{"compound": "amorphous Ga-Zn oxide (Ga:Zn = 1:1)", "system": "Ga atom (bonded to 4 O at 1.79 to 1.88 Å), defect-free, quenched sample 5", "method": "r²SCAN", "remark": "such values missed their lab check; a learned potential made the glass", "quadrupole interaction constant C_Q of the ⁷¹Ga nucleus [MHz]": -19.2, "ηQ": 0.20}
{"compound": "In-Ga-Zn oxide (amorphous, 1:2:1 metal atomic ratio)", "system": "Ga atom (with a share of the trapped electrons; neighbours O at 1.90, 1.98 and 2.07 Å; nearest metal Zn at 2.58 Å; 1.57 Å from the defect) at an O vacancy holding one H (charge -1; as H on metal; the missing O was bonded to 1 In, 1 Ga and 1 Zn; nearest metals Ga at 1.6 Å, Zn at 1.7 Å, In at 2.5 Å, Zn at 3.2 Å and Ga at 3.2 Å)", "method": "LAK on r2SCAN geometries", "remark": "such values missed their lab check; a learned potential made the glass; metals trap two of the electrons, and in HSE06 such forms are almost never as stable as charge +1", "quadrupole interaction constant C_Q of the ⁷¹Ga nucleus [MHz]": -34.4, "ηQ": 0.60}
{"compound": "amorphous oxide of In and Ga in the atomic ratio 2:1", "system": "Ga atom (bonded to 4 O; 3.48 Å from the defect) at interstitial H (charge -1; as H on metal; nearest metals Ga at 1.6 Å, In at 2.5 Å, In at 2.8 Å, In at 3.0 Å and Ga at 3.2 Å)", "method": "LAK on r2SCAN geometries", "remark": "such values missed their lab check; a learned potential made the glass; usually not the lowest form at this charge", "quadrupole interaction constant C_Q of the ⁷¹Ga nucleus [MHz]": -20.9}
{"compound": "amorphous oxide of Ga and Zn in the atomic ratio 5:1", "system": "Ga atom (bonded to 4 O; 3.88 Å from the defect) at an O vacancy holding one H (charge +1; as H on metal; the missing O was bonded to 2 Ga and 1 Zn; nearest metals Ga at 1.8 Å, Ga at 2.2 Å, Zn at 2.4 Å, Ga at 2.9 Å and Ga at 3.1 Å)", "method": "LAK on r2SCAN geometries", "remark": "such values missed their lab check; a learned potential made the glass; the sign means little, as η is near 1", "quadrupole interaction constant C_Q of the ⁷¹Ga nucleus [MHz]": -10.5}
{"compound": "amorphous oxide of Ga and Zn in the atomic ratio 1:5", "system": "Ga atom (bonded to 4 O; 3.19 Å from the defect) at an O vacancy (charge 0; the missing O was bonded to 1 Ga and 3 Zn; nearest metals Ga at 1.6 Å, Zn at 1.7 Å, Zn at 2.6 Å, Zn at 2.8 Å and Ga at 3.2 Å)", "method": "LAK on r2SCAN geometries", "remark": "such values missed their lab check; a learned potential made the glass", "quadrupole interaction constant C_Q of the ⁷¹Ga nucleus [MHz]": 21.1}
{"compound": "amorphous Ga-Zn oxide (Ga:Zn = 2:1)", "system": "Ga atom (bonded to 4 O; 3.14 Å from the defect) at an O vacancy (charge 0; the missing O was bonded to 3 Ga; nearest metals Ga at 1.5 Å, Ga at 1.9 Å, Ga at 2.2 Å, Ga at 3.1 Å and Zn at 3.4 Å)", "method": "r²SCAN", "remark": "such values missed their lab check; a learned potential made the glass; includes a lasting rearrangement of the glass", "quadrupole interaction constant C_Q of the ⁷¹Ga nucleus [MHz]": -8.9, "ηQ": 0.64}
{"compound": "amorphous oxide of In and Ga in the atomic ratio 1:5", "system": "Ga atom (bonded to 4 O at 1.79 to 1.89 Å), sample 4, generated by quenching, no defect introduced", "method": "HSE06 on r2SCAN geometries", "remark": "such values missed their lab check; a learned potential made the glass", "quadrupole interaction constant C_Q of the ⁷¹Ga nucleus [MHz]": 19.5}
{"compound": "amorphous In-Ga-Zn oxide (In:Ga:Zn = 1:3:6)", "system": "Ga atom (bonded to 4 O; 3.42 Å from the defect) at an O vacancy (charge +2; the missing O was bonded to 1 In, 1 Ga and 2 Zn; nearest metals Ga at 2.2 Å, Zn at 2.2 Å, Zn at 2.3 Å, In at 2.5 Å and Zn at 2.9 Å)", "method": "HSE06 on r2SCAN geometries", "remark": "such values missed their lab check; a learned potential made the glass", "quadrupole interaction constant C_Q of the ⁷¹Ga nucleus [MHz]": 10.6}
{"compound": "amorphous InGaZnO4", "system": "Ga atom (bonded to 5 O; to 4 O without the defect; 3.21 Å from the defect) at an O vacancy with one H 2.6 Å away (charge -1; as H on metal; the missing O was bonded to 1 In, 1 Ga and 1 Zn; the metals nearest to the vacant site are In at 1.5 Å, Ga at 1.6 Å, Ga at 2.6 Å, Ga at 3.5 Å and Ga at 3.6 Å)", "method": "r²SCAN", "remark": "such values missed their lab check; a learned potential made the glass; the structure isn't a minimum in HSE06; metals trap two of the electrons, and in HSE06 such forms are almost never as stable as charge +1", "quadrupole interaction constant C_Q of the ⁷¹Ga nucleus [MHz]": 12.7, "ηQ": 0.42}
{"compound": "In-Ga-Zn oxide (amorphous, 1:4:1 metal atomic ratio)", "system": "Ga atom (bonded to 4 O; 3.32 Å from the defect) at interstitial H (charge +1; as a hydroxyl; nearest metals Ga at 2.4 Å, In at 2.8 Å, Ga at 2.8 Å, Ga at 3.0 Å and In at 3.1 Å)", "method": "r²SCAN", "remark": "such values missed their lab check; a learned potential made the glass", "quadrupole interaction constant C_Q of the ⁷¹Ga nucleus [MHz]": 20.2, "ηQ": 0.74}
{"compound": "In-Ga-Zn oxide (amorphous, 3:2:1 metal atomic ratio)", "system": "Ga atom (bonded to 5 O; to 6 O without the defect; 3.80 Å from the defect) at an O vacancy (charge +2; the missing O was bonded to 1 In, 2 Ga and 1 Zn; nearest metals Zn at 2.4 Å, Ga at 2.5 Å, In at 2.8 Å, Ga at 2.9 Å and Ga at 3.5 Å)", "method": "r²SCAN", "remark": "such values missed their lab check; a learned potential made the glass", "quadrupole interaction constant C_Q of the ⁷¹Ga nucleus [MHz]": -19.0, "ηQ": 0.65}
{"compound": "amorphous oxide of Ga and Zn in the atomic ratio 1:2", "system": "Ga atom (bonded to 4 O; 3.29 Å from the defect) at interstitial H (charge +1; as a hydroxyl; nearest metals Zn at 2.5 Å, Ga at 2.5 Å, Zn at 2.6 Å, Zn at 2.9 Å and Zn at 3.1 Å)", "method": "r²SCAN", "remark": "such values missed their lab check; a learned potential made the glass; the sign means little, as η is near 1", "quadrupole interaction constant C_Q of the ⁷¹Ga nucleus [MHz]": 5.4, "ηQ": 0.91}
{"compound": "amorphous In-Ga oxide (In:Ga = 1:2)", "system": "Ga atom (bonded to 4 O at 1.82 to 1.93 Å), defect-free, quenched sample 6", "method": "HSE06 on r2SCAN geometries", "remark": "such values missed their lab check; a learned potential made the glass", "quadrupole interaction constant C_Q of the ⁷¹Ga nucleus [MHz]": 25.3}
{"compound": "amorphous oxide of In and Ga in the atomic ratio 3:1", "system": "Ga atom (bonded to 4 O; 3.10 Å from the defect) at interstitial H (charge +1; as a hydroxyl; nearest metals In at 2.7 Å, In at 2.7 Å, In at 2.8 Å, Ga at 3.1 Å and In at 3.5 Å)", "method": "HSE06 on r2SCAN geometries", "remark": "such values missed their lab check; a learned potential made the glass", "quadrupole interaction constant C_Q of the ⁷¹Ga nucleus [MHz]": -9.7}
{"compound": "Ga2O3 with an amorphous structure", "system": "Ga atom (bonded to 4 O; 2.88 Å from the defect) at an O vacancy (charge +2; the missing O was bonded to 3 Ga; nearest metals Ga at 1.9 Å, Ga at 2.2 Å, Ga at 2.9 Å, Ga at 3.0 Å and Ga at 3.2 Å)", "method": "r²SCAN", "remark": "such values missed their lab check; a learned potential made the glass; includes a lasting rearrangement of the glass", "quadrupole interaction constant C_Q of the ⁷¹Ga nucleus [MHz]": -7.3, "ηQ": 0.56}
{"compound": "amorphous oxide of In and Ga in the atomic ratio 1:1", "system": "Ga atom (bonded to 5 O at 1.84 to 2.01 Å), sample 6, generated by quenching, no defect introduced", "method": "r²SCAN", "remark": "such values missed their lab check; a learned potential made the glass; the sign means little, as η is near 1", "quadrupole interaction constant C_Q of the ⁷¹Ga nucleus [MHz]": -14.1, "ηQ": 0.91}
{"compound": "amorphous In-Ga-Zn oxide (In:Ga:Zn = 2:1:2)", "system": "Ga atom (bonded to 4 O; 3.81 Å from the defect) at an O vacancy (charge 0; the missing O was bonded to 3 In and 1 Zn; nearest metals In at 1.7 Å, Zn at 1.8 Å, In at 2.1 Å, In at 2.6 Å and Zn at 3.5 Å)", "method": "HSE06 on r2SCAN geometries", "remark": "such values missed their lab check; a learned potential made the glass", "quadrupole interaction constant C_Q of the ⁷¹Ga nucleus [MHz]": -17.1}
{"compound": "In-Ga-Zn oxide (amorphous, 2:1:1 metal atomic ratio)", "system": "Ga atom (bonded to 4 O; to 5 O without the defect; 2.67 Å from the defect) at interstitial H (charge -1; as a hydroxyl; nearest metals Ga at 2.4 Å, In at 2.5 Å, Ga at 2.7 Å, Zn at 2.7 Å and In at 2.7 Å)", "method": "r²SCAN", "remark": "such values missed their lab check; a learned potential made the glass; metals trap two of the electrons, and in HSE06 such forms are almost never as stable as charge +1; includes a lasting rearrangement of the glass", "quadrupole interaction constant C_Q of the ⁷¹Ga nucleus [MHz]": 10.1, "ηQ": 0.32}
{"compound": "In-Ga-Zn oxide (amorphous, 1:3:2 metal atomic ratio)", "system": "Ga atom (bonded to 6 O; to 5 O without the defect; 3.99 Å from the defect) at an O vacancy (charge 0; the missing O was bonded to 1 In and 2 Zn; nearest metals Zn at 1.8 Å, In at 1.8 Å, Zn at 1.8 Å, In at 3.4 Å and In at 3.4 Å)", "method": "HSE06 on r2SCAN geometries", "remark": "such values missed their lab check; a learned potential made the glass", "quadrupole interaction constant C_Q of the ⁷¹Ga nucleus [MHz]": -21.9}
{"compound": "In-Ga-Zn oxide (amorphous, 2:1:3 metal atomic ratio)", "system": "Ga atom (bonded to 3 O; to 4 O without the defect; 1.34 Å from the defect) at an O vacancy with one H 3.6 Å away (charge -1; as H on metal; the missing O was bonded to 1 In, 2 Ga and 1 Zn; the metals nearest to the vacant site are Ga at 1.3 Å, In at 1.7 Å, Zn at 2.7 Å, Ga at 3.1 Å and Zn at 3.3 Å)", "method": "r²SCAN", "remark": "such values missed their lab check; a learned potential made the glass; metals trap two of the electrons, and in HSE06 such forms are almost never as stable as charge +1", "quadrupole interaction constant C_Q of the ⁷¹Ga nucleus [MHz]": 17.4, "ηQ": 0.85}
{"compound": "In-Ga-Zn oxide (amorphous, 2:3:1 metal atomic ratio)", "system": "Ga atom (bonded to 4 O; to 5 O without the defect; 2.41 Å from the defect) at an O vacancy (charge 0; the missing O was bonded to 1 In and 2 Ga; nearest metals Ga at 1.5 Å, In at 1.9 Å, Ga at 2.4 Å, Ga at 3.3 Å and Ga at 3.7 Å)", "method": "HSE06 on r2SCAN geometries", "remark": "such values missed their lab check; a learned potential made the glass", "quadrupole interaction constant C_Q of the ⁷¹Ga nucleus [MHz]": -19.6}